## Sc3As2Bi (space group P-3m1)
DFT (r2SCAN) results
density of states within about 0.2 eV of the Fermi energy: 0.253 states/eV per atom
polycrystalline shear modulus in the Voigt-Reuss-Hill approximation: 46.91 GPa
modulus of elasticity (Hill average): 118.1 GPa
elastic stiffness c11: 136.7 GPa
elastic stiffness c12: 44.70 GPa
elastic stiffness c13: 60.05 GPa